{"formula": "ordered Hf₀.₆Zr₀.₄N", "sg": "R3̄m", "case": "neutral nitrogen-site vacancy (next to 6 Hf), cell size N_atoms = 30", "xc": "LDA", "electronic density of states near the Fermi level (within about 0.4 eV) [states/eV per atom]": 0.318}
{"formula": "PtNiSi2", "sg": "Pmn21", "xc": "r²SCAN", "electronic density of states near the Fermi level (within about 0.4 eV) [states/eV per atom]": 0.276}
{"formula": "ordered Al₀.₇₅In₀.₂₅", "sg": "I4/mmm", "case": "germanium replacing indium, 1 out of 9", "xc": "LDA", "remark": "doubtful", "electronic density of states near the Fermi level (within about 0.4 eV) [states/eV per atom]": 0.389}
{"formula": "ordered Hf₀.₂₅Zr₀.₇₅C", "sg": "Cmmm", "case": "molybdenum replacing hafnium, biaxial ε_∥ = -2.4% on (110), doping level 1/4", "xc": "GGA-PBE", "electronic density of states near the Fermi level (within about 0.4 eV) [states/eV per atom]": 0.220}
{"formula": "Ti3O5", "sg": "Cmcm", "xc": "GGA-PBE", "electronic density of states near the Fermi level (within about 0.4 eV) [states/eV per atom]": 0.619}
{"formula": "Ga₃Li", "sg": "Pm3̄m", "xc": "r²SCAN", "electronic density of states near the Fermi level (within about 0.4 eV) [states/eV per atom]": 0.283}
{"formula": "Pb₂Mg", "sg": "P6̄m2", "case": "gold replacing magnesium, x_Au = 25%", "xc": "SCAN", "remark": "doubtful", "electronic density of states near the Fermi level (within about 0.4 eV) [states/eV per atom]": 0.427}
{"formula": "Cr₂VSe₂Te₄", "case": "nanosheet", "xc": "GGA-PBEsol", "electronic density of states near the Fermi level (within about 0.4 eV) [states/eV per atom]": 0.639, "spin polarization near E_F [%]": 2.11, "max. atomic spin moment m_s [μ_B]": 2.240}
{"formula": "Ta2W2Se5Te3", "sg": "P3m1", "xc": "LDA", "remark": "doubtful", "electronic density of states near the Fermi level (within about 0.4 eV) [states/eV per atom]": 0.442}
{"formula": "SnP₃", "sg": "R3̄m", "case": "neutral tin antisite on the phosphorus site, cell size N_atoms = 32", "xc": "GGA-PBE", "electronic density of states near the Fermi level (within about 0.4 eV) [states/eV per atom]": 0.219}
{"formula": "WN", "sg": "P6₃mc", "xc": "optB86b-vdW", "electronic density of states near the Fermi level (within about 0.4 eV) [states/eV per atom]": 0.683}
{"formula": "Ge₇C", "sg": "Cm", "case": "aluminum replacing germanium (site 6 of 7), x_Al = 3.57%", "xc": "vdW-DF", "electronic density of states near the Fermi level (within about 0.4 eV) [states/eV per atom]": 0.143}